DFT results

r2SCAN on r2SCAN+rVV10 geometries run on NH2/H-terminated AlN(10-10) (one NH2 on each top-layer Al, one H on each top-layer N), Cl atom (bonded to Ti; one of 4 alike) of intact adsorbed TiCl4, adsorbed at a surface density of 1.08 × 10¹⁴ per cm² finished: ground-state Bader charge of Cl = -0.54 e, final-state partial charge on Cl from Bader analysis, including the charge of the core hole = 0.08 e, increase in the adsorbate's Bader electron population with the core hole (an overestimate of the charge transfer) = 0.22, difference between the highest and lowest initial-state Cl 2p3/2 shifts of like atoms = 0.15 eV
r2SCAN on r2SCAN+rVV10 geometries run on hydroxylated α-Al2O3(0001), with 15.3 bridging OH per nm², Cl atom (in Cl4Si2; bonded to Si) of the adsorbed product of the step O-H* + O-Si(SiCl3)Cl2* → (O)2Si(SiCl3)Cl* + HCl (earlier: Si2Cl6 binds at O-H and loses Cl as HCl; SiCl3 = trichlorosilyl), coverage 0.73 per nm² (remark: the product may have lower forms) finished: ground-state Bader charge of Cl = -0.77 e, final-state partial charge on Cl from Bader analysis, including the charge of the core hole = -0.01 e, increase in the adsorbate's Bader electron population with the core hole (an overestimate of the charge transfer) = 0.16
r2SCAN on r2SCAN+rVV10 geometries run on pristine copper (100) substrate, Cl atom (in Cl3Si; bonded to Si) of reacted SiCl4 (split into Cl3Si (on Cu) and Cl (on Cu)), adsorbed at a surface density of 0.99 × 10¹⁴ per cm² (remark: other products may be lower) finished: ground-state Bader charge of Cl = -0.74 e, final-state partial charge on Cl from Bader analysis, including the charge of the core hole = -0.06 e, increase in the adsorbate's Bader electron population with the core hole (an overestimate of the charge transfer) = 0.65
r2SCAN on r2SCAN+rVV10 geometries run on (111) surface of TiN with a full NH overlayer where the next nitrogen layer would lie, Cl atom (in Cl2Ti; bonded to Ti; accepting an H bond from N; one of 2 alike) of the adsorbed product of the step N-TiCl3* + H → N-TiCl2* + HCl (earlier: TiCl4 binds at N-H and loses Cl as HCl), adsorbed at a surface density of 1.08 × 10¹⁴ per cm² (remark: an idealized termination; the product may have lower forms) finished: ground-state Bader charge of Cl = -0.67 e, final-state partial charge on Cl from Bader analysis, including the charge of the core hole = 0.01 e, increase in the adsorbate's Bader electron population with the core hole (an overestimate of the charge transfer) = 0.52
r2SCAN on r2SCAN+rVV10 geometries run on bare Ge(100) p(2×2) surface with tilted dimers, Cl atom (in Cl3Ti; bonded to Ti; Cl-Ti 2.17 Å) of the adsorbed product of the step TiCl4 → TiCl3* + Cl*, adsorbed at a surface density of 0.78 × 10¹⁴ per cm² (remark: the product may have lower forms; less sure, as electrons probably drifted into a level that the hole pulls down) finished: final-state partial charge on Cl from Bader analysis, including the charge of the core hole = 0.09 e, increase in the adsorbate's Bader electron population with the core hole (an overestimate of the charge transfer) = 0.48
r2SCAN on r2SCAN+rVV10 geometries run on bare NiSi(010), in the setting Pnma, whose b is the shortest axis, Cl atom (bonded to Ge, and to Si of the surface) of intact adsorbed GeCl4, coverage 0.89 per nm² (remark: the thin slab distorts; the surface is metastable, as it has a lower form; partly dissociated, with a bond stretched by over 18%; at best metastable, as a reacted form is lower) finished: ground-state Bader charge of Cl = -0.65 e, final-state partial charge on Cl from Bader analysis, including the charge of the core hole = -0.07 e, increase in the adsorbate's Bader electron population with the core hole (an overestimate of the charge transfer) = 0.57
r2SCAN run on HfC (space group Fm-3m), V_C–Cl complex, Cl coordinated by 6 Hf finished: QTAIM atomic charge q(Cl) = -0.93 e, V_Bader(Cl) = 16.3 Å^3